DFT results

1. gas-phase dissociative ionization e⁻ + Mo(NtBu)2(NH2) → Mo(NtBu)2 + NH2⁺ + 2 e⁻: PBE0-D3(BJ)//ωB97X-D3(BJ) (remark: not checked against measurements; a ground state's spin is unsure) thermochemical threshold at 0 K 15.07 eV
2. gas-phase dissociation α-terpinene → C9H13 (SMILES C[CH]C1=CC=C(C)CC1) + CH3, parent molecule: 1-isopropyl-4-methyl-1,3-cyclohexadiene: B2GP-PLYP-D3(BJ)//ωB97X-D3(BJ) (remark: not checked against measurements; spin-contaminated) ΔE_diss(0 K) 2.83 eV
3. TaCl2* + H* → TaCl* + HCl* on Si-terminated TaSi2(10-12): harmonic transition-state theory on rev-vdW-DF2 (remark: this method missed its lab check on barriers) log₁₀(k1/s⁻¹), forward step, per site with θ = 1 for each adsorbed reactant, T = 200 °C -2.4, log₁₀(k1/s⁻¹), forward step, per site with θ = 1 for each adsorbed reactant, T = 300 °C 0.4, log₁₀(k1/s⁻¹), forward step, per site with θ = 1 for each adsorbed reactant, T = 400 °C 2.4, log₁₀(k_−1/s⁻¹), reverse step, per site with θ = 1 for each reacting adsorbate, T = 300 °C 10.5
4. MnP-type NiSi (101) twin boundary with B in place of Si, 0.99 at/nm² of solute: LAK + Landauer transport (remark: the same calculation in r2SCAN missed its lab check on pure metals' clean boundaries; a lower structure may exist; may not be converged) added area-specific resistance vs. the undoped boundary 0.17 fΩ m², specific resistance 1.92 fΩ m², electron reflection coefficient R (mean) 54.3 %, area-normalized Landauer conductance 0.2825 ×10¹⁵ S/m²
5. amorphous Si4O5N2, one HF molecule: PBE0-D3(BJ) on r2SCAN+rVV10 geometries (remark: not checked against measurements; a learned potential made the glass; for the intact gas, which may also react with the glass; in some cells the gas reacts beyond the saddle, or one of the path's saddles is unconfirmed, so the barrier may be too low, or the top is approximate, as no saddle converged) median permeation barrier over 5 cells (highest point on the lowest-barrier path through the glass, relative to the free gas) 0.61 eV, energy barrier for diffusion along the easiest path through the glass (highest point minus lowest-energy site, median of 5 supercells) 1.11 eV
6. ZnS (F-43m), three-layer twin on (111), both interfaces combined: PBEsol on r2SCAN geometries (remark: not checked against measurements) fault energy per unit area 11.9 mJ/m²
7. α-cristobalite SiO2(101) slab carrying 4.9 NH2 per nm² of surface, surface N atom (bonded to 2 H and Si, and to Hf of the adsorbate; donating an H bond to N; 0.4 Å below the adsorbate-free surface's top heavy atom) beside the adsorbed product of the step N-H* + Hf(NEtMe)4 → N-Hf(NEtMe)3* + HNEtMe, coverage = 0.61/nm2: HSE06 ΔSCF on r2SCAN+rVV10 geometries (remark: its lab check passed, but had no case like this; one of several forms of this termination; the surface is metastable, as it has a lower form; the product may have lower forms) N 1s XPS peak position on a binding-energy scale zeroed at the adsorbate-free surface's vacuum level and calibrated with one measured line 403.36 eV
8. β-Si3N4, Ga at the Si position, charge 0, spin 1/2, about Cs symmetry, nucleus: Si with 4 N at 1.73 to 1.74 Å, 3.35 Å from the atom with the most spin, mean of 4 alike: HSE06 (remark: the isotropic part lacks core polarization) isotropic hyperfine constant a(²⁹Si) 4.45 MHz, anisotropic ²⁹Si hyperfine constant b (A∥ = a + 2b) -0.50 MHz
9. amorphous Si36F8O68 representing fluorosilicate glass (SiOF) with 7 at.% F, reaction Si-O + HCl → Si-Cl + H-O of one molecule with one Si-O bond, minimum from a search over such bonds: r2SCAN+rVV10 (remark: barely checked against measurements; the glass is a bond-switching model; probably about 0.2 eV too low, to judge by coupled cluster on molecules) E(TS) − E(free molecule) − E(empty glass) 0.82 eV
10. amorphous In-Ga-Zn-O (In:Ga:Zn = 1:3:2), Zn atom (bonded to 4 O at 1.93 to 2.02 Å), melt-quench model no. 7, without defects: r2SCAN (remark: such values missed their lab check; a learned potential made the glass) ⁶⁷Zn quadrupolar coupling constant C_Q 22.7 MHz, asymmetry parameter of the nuclear quadrupole interaction 0.52
11. amorphous In-Ga-Zn-O (In:Ga:Zn = 10:1:1), Ga atom (bonded to 4 O at 1.79 to 1.86 Å), melt-quench model no. 1, without defects: HSE06 on r2SCAN geometries (remark: such values missed their lab check; a learned potential made the glass) nuclear quadrupole coupling constant C_Q of ⁷¹Ga -19.4 MHz
12. Br–Ba pair (neutral atoms, isolated), spin-polarized (unrestricted), lowest state found: scalar-relativistic ωB97M-V (remark: unlike r2SCAN's) twice the total spin projection (2S_z) at 1.4 Å 1
13. Ga2O3 in the amorphous phase, Ga atom (neighbours O at 1.87, 2.00, 2.05 and 2.06 Å; H at 1.52 Å; nearest metal Ga at 3.03 Å; 1.52 Å from the defect) at an O vacancy holding one H (charge -1; as H on metal; the missing O was bonded to 3 Ga; nearest metals Ga at 1.1 Å, Ga at 1.6 Å, Ga at 2.5 Å, Ga at 3.1 Å and Ga at 3.4 Å): r2SCAN ΔSCF (remark: not checked against measurements; a learned potential made the glass; metals trap two of the electrons, and in HSE06 such forms are almost never as stable as charge +1; without the cell's charged background, about 0.2 eV higher per unit of positive charge) ΔEB(Ga 2p) with respect to the pristine-film Ga average -0.51 eV
14. GaAs (F-43m) at a substitutional Cd doping level of 8.1×10²⁰ cm⁻³ (Ga-site dopant fraction x = 3.7%), periodic dopants in the neutral charge state, lattice vectors of the r2SCAN-relaxed undoped host, spin-orbit effects omitted: HSE06 on r2SCAN geometries (remark: not checked against measurements) hole Fermi energy measured down from the top of the valence band 0.257 eV, depth of the Fermi level below the CBM 1.448 eV
15. a parallel bilayer of BN in Ab Bc stacking, at +4% biaxial strain, sites lettered from the bottom, anions in capitals: optB86b-vdW (remark: not checked against measurements) change in electrostatic potential from the bottom vacuum to the top vacuum 170.8 mV, rigid-layer shear (C) mode frequency 37.9 cm^-1, LB mode frequency (rigid-layer approximation) 87.8 cm^-1, site-averaged interlayer electrostatic potential difference φ_upper − φ_lower 165.6 mV
16. monoclinic HfO2 (P21/c), Cu interstitial, N↑ − N↓ equivalent to 0 μB at q = +1 and 1 μB at q = 0: r2SCAN (remark: one charge is never the lowest (negative U); such values missed their lab check) lattice relaxation energy in charge state +1, starting from the relaxed structure of charge state 0 1.17 eV, Huang–Rhys factor in charge state +1, starting from the geometry of charge state 0 31, 1D effective phonon energy ħΩ, charge +1, +1/0 CCD 32 meV, 1D effective phonon energy ħΩ, charge 0, +1/0 CCD 28 meV
17. oxygen vacancy (V_O) close to the interface between amorphous Al2O3 and amorphous InGaZn4O7, 2.2 Å into the amorphous InGaZn4O7 from interface 1, total charge +1, reaction: H in the O vacancy → the vacancy + H on a nearby anion: r2SCAN + harmonic transition-state theory (remark: one path at one site in one model; only H's modes are counted; no tunnelling; not checked against measurements) kH/kD for the forward reaction at 125 °C 1.7, kH/kD for the forward reaction at 400 °C 1.5, reverse-rate isotope ratio, H over D, at T = 125 °C 5.6, reverse-rate isotope ratio, H over D, at T = 400 °C 2.8
18. free-standing Al2O3(100) (θ parent phase, C2/m, thickness of 6 cation layers), hkl for a 11.8 × 2.9 × 5.6 Å cell, 2×1 in-plane cell, +2 H2O per face per 33 Å²: r2SCAN+rVV10 (remark: not checked against measurements) energy relative to bulk corundum (α phase, R-3c) and isolated H2O at 0 K 98.6 meV per cation, energy of the crystal that it was cut from relative to the bulk α (corundum, R-3c) phase 76.9 meV per cation
19. gaseous SiH2I2, name: diiodosilane: PBE0-D3(BJ)//ωB97X-D3(BJ) (remark: not checked against measurements) IE_ad (rearranged cation structure) 9.17 eV, AEA 1.25 eV, VDE (anion) 2.57 eV
20. La interstitial in a-Ta2O5, in the +3 charge state, mean over the most stable site of each cell: r2SCAN (remark: a learned potential made the glass) Bader partial charge of lanthanum 2.27 e, total spin magnetic moment 0 μ_B
21. N–Cl pair (neutral atoms, isolated), spin-polarized (unrestricted), lowest state found: scalar-relativistic Hartree-Fock (remark: unlike r2SCAN's) twice the total spin projection (2S_z) at 0.1 Å 4, twice the total spin projection (2S_z) at 0.15 Å 2
22. the fcc Cu(111) / 11 atomic planes of N-terminated rock-salt TiN(111) / fcc Cu(111) junction, listed from the bottom up, matched at 13:9:13 surface cells, strained by up to 1%, each crystal's close-packed rows turned from the last one's by 14° then 14°, the two leads aligned: PBEsol (remark: the same calculation in r2SCAN missed its lab check; an idealized interface) Wad between the TiN and the upper Cu 2.18 J/m^2
23. interstitial H in amorphous In-Zn-O with an In/Zn atomic ratio of 1/2, realization no. 3 of the 156-atom cell: HISS (remark: a learned potential made the glass; not checked against measurements) E_CBM − ε(+1/-1) for the lowest-energy site at each q (hydride only at q = -1) -0.71 eV, EC − ε(+1/-1) with each charge state at its lowest-energy site -0.24 eV
24. monoclinic HfO2(001) sandwiched between TaN(001) electrodes, N atom (bonded to 6 Ta at 2.18 to 2.45 Å; 4.2 Å into the electrode from the electrode's outer plane) in a stack: r2SCAN ΔSCF (remark: atoms' shifts narrowly missed their lab check; one small model of the interface; the stack has a lower, rebuilt form) N 1s core-level binding energy referenced to EF and calibrated against one experimental peak 397.76 eV, N 1s core-level shift (CLS) with respect to the mean line inside the electrode 0.05 eV
25. the reaction CH2CHCHC* → CHCHCHC* + H* on Co/Si-terminated CoSi(100): r2SCAN+rVV10//rev-vdW-DF2 (remark: not checked against measurements; the slab's lower magnetic state isn't used) reaction energy with each species adsorbed separately -0.21 eV
26. gaseous GaC4H13N2 in the saturated vapor over solid Ga2(C2H7N2)2(Me)4 (C2H7N2 has SMILES CN(C)[NH-]), molecular crystal, space group P-1, Z = 1 in the primitive cell: r2SCAN+rVV10//rev-vdW-DF2 (remark: the same calculation in rev-vdW-DF2 missed its lab check on differences between like compounds; melting and decomposition are ignored) equilibrium mole fraction at the temperature corresponding to a vapor pressure of 1 mmHg 7.6e-07
27. Ru(0001) with one hcp-bound O atom per four top-layer Ru atoms (2×2 periodicity), N atom (in C6H18HfN3; bonded to 2 C and Hf; one of 2 alike) of the adsorbed product of the step Hf(NMe2)4 → Hf(NMe2)3* + NMe2*, coverage = 0.99/nm2: r2SCAN ΔSCF on r2SCAN+rVV10 geometries (remark: its lab check passed, but had no case like this; the product may have lower forms; the hole is probably overscreened in this small cell) N 1s core-level binding energy relative to EF (calibrated against one experimental peak) 397.67 eV
28. amorphous indium gallium oxide with an atomic In:Ga ratio of 1:2, In atom (bonded to 5 O; 2.49 Å from the defect) at interstitial H (charge -1; as a hydroxyl; nearest metals Ga at 2.4 Å, In at 2.5 Å, In at 2.8 Å, Ga at 2.9 Å and Ga at 3.0 Å): r2SCAN (remark: not checked against measurements; a learned potential made the glass; it may ionize in a larger cell; metals trap two of the electrons, and in HSE06 such forms are almost never as stable as charge +1; without the cell's charged background, about 0.2 eV higher per unit of positive charge; with the core hole its sign may differ) initial-state In 1s core-level shift (CLS) from the mean In binding energy in the defect-free film 0.22 eV, initial-state indium 1s core-electron binding energy minus that of the same atom without the defect 0.07 eV
29. aniline adsorbed on bare monoclinic ZrO2(-111), not dissociated, surface concentration 0.75E14 cm-2: r2SCAN+rVV10 adsorbate net charge from Bader analysis 0.07 e, adsorbate-induced shift of the vacuum level -0.64 eV
30. a-In-Sn-O with an In:Sn atomic ratio of 1:1: r2SCAN (remark: a learned potential made the glass; not checked against measurements) ⟨me*⟩ 0.204 m₀, high-frequency dielectric constant 4.38, density 6.70 g/cm³
31. amorphous HfO2/amorphous In3GaZn2O8 heterostructure, model's 3 O atoms bonded to three In in the amorphous In3GaZn2O8 in a stack: PBEsol on HSE06 geometries (remark: atoms' shifts narrowly missed their lab check; one small model of the interface) average initial-state O 1s core-level shift relative to the mean binding energy inside the amorphous In3GaZn2O8 -0.04 eV, lowest initial-state O 1s BE shift with respect to the average line position inside the a-In3GaZn2O8 -0.27 eV, maximum initial-state O 1s binding energy minus the corresponding average inside the amorphous In3GaZn2O8 0.27 eV
32. Si–Co pair (neutral atoms, isolated), lowest state found, impact parameter b = 0, vs. Ecm: scalar-relativistic r2SCAN (remark: not checked against measurements; r2SCAN's free Co atom has a configuration that isn't the lowest in CCSD(T)) r_min(E = 1 eV) 1.558 angstrom, r_min(E = 3 eV) 1.483 angstrom, r_min(E = 10 eV) 1.315 angstrom, r_min(E = 30 eV) 1.108 angstrom, r_min(E = 100 eV) 0.876 angstrom